Simulation summary

Ca₄AsPO (I4mm) was studied in r2SCAN meta-GGA, where its energy of formation equals -1.9 eV per atom.